Calculated properties

With rev-vdW-DF2, we obtain for the TiF4* + AlCl2* ⟶ AlCl2F* + TiF3* step at the Al-terminated γ-TiAl (110) slab a Ti-F distance in the transition state (breaking bond) of 2.64 Å, a F-Al distance in the transition state (forming bond) of 2.02 Å, a magnitude of the transition state's imaginary frequency (rigid slab) of 86 cm-1, a net Bader charge on the adsorbate in the transition state of -2.68 e and a zero-point correction to the forward barrier of -0.02 eV.
Calculations on the Σ99 (7 7 10)[1-10] symmetric tilt grain boundary in bcc W with PBEsol with spin–orbit coupling + Landauer transport (remark: the same calculation in r2SCAN missed its lab check) yield a specific resistance of 1.37 fΩ m², a mean electron reflection probability of 52.0 % and a Landauer conductance per area of 0.3785 ×10¹⁵ S/m².
Calculations on the reaction SiCl2(g) + Cl* → SiCl3* (insertion in a surface bond) at a surface Si atom on chlorine-passivated silicon (001) 2×1 surface at +1.5% strain parallel to the surface (surface cell area 2.44 nm²) with ωB97M-V//r2SCAN+rVV10 (remark: not checked against measurements) yield an adsorption energy before reaction (negative if bound) of -0.31 eV and a reaction energy (from the separated reactants to the product) of -1.59 eV.
Calculations on one Ne atom in amorphous sp²-bonded BN with rev-vdW-DF2 on r2SCAN+rVV10 geometries (remark: not checked against measurements; the glass is a bond-switching model) yield a barrier to permeation (highest point of the easiest path through the glass, relative to the free gas, median over 5 cells) of 1.53 eV.
Calculations on gaseous AlCl2(dmae) (name: dichloro(2-dimethylaminoethoxo)aluminium) with B2GP-PLYP-D3(BJ)//ωB97X-D3(BJ) (remark: not checked against measurements; the ion is at best metastable; a dipole-bound anion wouldn't show in this basis) yield an adiabatic electron affinity of -0.50 eV.
With r2SCAN+rVV10, we obtain for the reaction O-H* + Ru(tmm)(CO)3 → O-Ru(CO)3(tmm·H)* (Ru(tmm)(CO)3 = tricarbonyl(trimethylenemethane)ruthenium) at a full inhibitor layer of (dimethylamino)trimethylsilane (bound by SiMe3(NMe2) + H* → SiC3H9* + C2H7N; 2.7 per nm²), less one molecule per cell, on a-MoO3 with 4.1 OH/nm² (Mo native oxide model) (1.46 nm² surface unit cell) (remark: not checked against measurements; one patch of a glass that a learned potential made) a reaction energy (from the separated reactants to the adsorbed products) of -0.99 eV.
Calculations on the reaction O-H* + MoF6 → O-MoF5* + HF on 4H-SiC(0001) with 1 ML of OH (one atop each surface Si) (supercell area 0.98 nm², p_gas = 10 Pa) with transition-state theory on rev-vdW-DF2//r2SCAN+rVV10 (remark: not checked against measurements; on the hexagonally stacked one of this polytype's two terraces) yield a Arrhenius activation energy of desorption of the gaseous product (250 °C) of 0.33 eV and a log10 of the rate constant of desorption of the gaseous product in s⁻¹ (250 °C) of 12.5.
With CCSD(T)//ωB97X-D3(BJ), we obtain for gaseous MoH3 (name: molybdenum trihydride) (remark: not checked against measurements) a vertical ionization energy of 8.86 eV, an adiabatic ionization energy (the cation is rearranged) of 7.48 eV, a vertical electron affinity of 0.49 eV, an adiabatic electron affinity of 1.21 eV and an anion vertical detachment energy of 1.89 eV.
Calculations on the reaction Rh(cod)Cp(g) + 26 H2O(g) → Rh(s) + 13 CO2(g) + 69/2 H2(g) (cod: 1,5-cyclooctadiene) with CCSD(T) with measured sublimation enthalpies yield a reaction enthalpy at 298 K of 10.84 eV.
Calculations on an O atom (bonded to 3 In and 1 Zn; 2.24 Å from the defect) at interstitial H (charge +1; as a hydroxyl; nearest metals Zn at 2.3 Å, Zn at 2.4 Å, Zn at 2.4 Å, In at 2.5 Å and Ga at 3.0 Å) in a-InGaZnO (In:Ga:Zn = 4:2:3) with LAK on r2SCAN geometries (remark: such values missed their lab check; a learned potential made the glass) yield a quadrupole coupling C_Q of ¹⁷O of 1.97 MHz.
With rev-vdW-DF2, we obtain for the TiF* → Ti* + F* step on the mixed Si–Ti-terminated Ti5Si3(0001) slab a Ti-F distance in the transition state (breaking bond) of 3.45 Å, a magnitude of the transition state's imaginary frequency (rigid slab) of 98 cm-1, a net Bader charge on the adsorbate in the transition state of 0.18 e and a zero-point correction to the forward barrier of -0.01 eV.
Calculations on a single Cu impurity atom in a borosilicate glass of composition four B to 15 Si (mean over the most stable site of each cell) with PBEsol on r2SCAN geometries (remark: not checked against measurements; the glass is a bond-switching model; inside a band) yield a transition level above valence band (+2/+1) of -0.36 eV.